First-principles data

We ran DFT-PBEsol on B20 ruthenium monosilicide (-1.5% [001] uniaxial strain) (remark: without LO-TO splitting) and found that its ω$_{max}$(Γ) is 451 cm-1.
We ran rVV10 on Hf2ZrSe2Te4 in P3m1 and found that its mean density of states in a window of roughly ±0.2 eV centred on E$_{F}$ is 0.235 states/eV per atom, its G$_{H}$ is 19.42 GPa, its aggregate Young's modulus Y (VRH) is 48.01 GPa, its C11 is 79.02 GPa, its C12 is 16.85 GPa and its C13 is 13.21 GPa.
We ran DFT (LDA) on ordered Sn$_{0.25}$Ge$_{0.375}$Si$_{0.375}$ in #38 and found that its volume per atom is 23.9 Å³/atom.
We ran mBEEF on Li5AgCu4 in Cmmm (-1.5% uniaxial strain along [100]) and found that its mean density of states in a window of roughly ±0.2 eV centred on E$_{F}$ is 0.297 states/eV per atom.
When Mn$_{4}$Rh$_{4}$Bi$_{3}$Sb in #215 is calculated with DFT-PBEsol, the formation energy from the elements is 0.02 eV/atom.
When In3Al2P2As3 in R3m (+0.5% biaxial strain in the (0001) plane) is calculated with PET-OMat-S+D3(BJ) (machine-learned potential), the wavenumber of the lowest-lying optical phonon at the Brillouin zone centre (negative if imaginary) is 34.33 cm-1.
When RhZn2In in I-4m2 is calculated with MACE-MPA-0 (machine-learned potential), the C44 is 52.96 GPa and the ν (Hill average) is 0.326.
We ran TASK on Ga$_{2}$AlP$_{2}$As in #8 and found that its directional harmonic mean hole mass ⟨1/m$_{h}$*⟩⁻¹ is 0.281 m_e.
When Sr2CaBN3 in P4/mmm is calculated with DFT-r2SCAN, the volume per atom is 16.6 Å³/atom.
We ran DFT-HSE06 on Hf$_{3}$ScN in #63 and found that its mean density of states in a window of roughly ±0.4 eV centred on E$_{F}$ is 0.502 states/eV per atom.
When Ti$_{3}$W$_{3}$Al$_{2}$C$_{4}$ in #156 is calculated with PET-MAD-S 1.6 (machine-learned potential), the G$_{H}$ is 119.3 GPa, the aggregate Young's modulus Y (VRH) is 296.9 GPa, the C11 is 319.9 GPa, the C12 is 98.99 GPa, the C13 is 140.4 GPa and the C33 is 351.8 GPa.
When Ca2IrZn6 in P-3m1 is calculated with DFT-r2SCAN, the formation energy from the elements is -0.33 eV/atom.
We ran DFT-HSE06 on Mg$_{3}$Cd$_{3}$S$_{4}$Te$_{2}$ in #156 and found that its computed lowest direct bandgap is 1.362 eV and its directional harmonic mean hole mass ⟨1/m$_{h}$*⟩⁻¹ is 0.485 m_e.
We ran DFT-r2SCAN on Sr$_{2}$ScO$_{3}$Cl in #129 (uniaxial strain ∥ [110]: +3%, transverse dimensions constant) and found that its E(ε) − E(0) is 8.361 meV per atom and its uniaxial stress σ (positive in tension) is 5.160 GPa.
When Y$_{3}$Sc$_{2}$InN$_{6}$ in #10 is calculated with vdW-DF2, the electron effective mass is 0.30 m_e.
When InGaSTe in #6 (+2% biaxial strain in (001), no Poisson relaxation) is calculated with DSH, the computed band gap is 1.61 eV.
When Si$_{2}$SO$_{3}$ in #5 is calculated with DFT-PBEsol, the K$_{0}$ is 29 GPa.
We ran HISS on In$_{3}$Al$_{3}$P$_{2}$Sb$_{4}$ in #156 (external pressure of 3 GPa) and found that its computed band gap is 0.58 eV.
When Mg$_{2}$Hg$_{2}$ZnSe$_{5}$ in #160 is calculated with HLE17, the electron effective mass is 0.12 m_e.
When Rb2Sc2F4Br3Cl in I4mm (-1.5% biaxial strain in the (001) plane) is calculated with DFT-HSE06, the computed band gap is 5.17 eV.
When TaRuNiCu in #47 (under biaxial strain of -1.6% in the (001) plane) is calculated with MS0, the volume per atom is 12.8 Å³/atom.
When CdIn$_{4}$P$_{4}$Se in #160 (same cell size and shape as CdGa$_{4}$P$_{4}$Se) is calculated with DFT-r2SCAN, the average nearest-neighbor distance is 2.393 Å and the average In-site bond length (4 nearest neighbors) is 2.403 Å.
We ran r²SCAN+D3(BJ) on Cu$_{4}$ZrS$_{4}$ in #121 and found that its static dielectric constant ε$_{0}$ is 9.7.
When HfNbW2C4 in Cmmm, no. 65 is calculated with optB88-vdW, the volume per atom is 11.1 Å³/atom.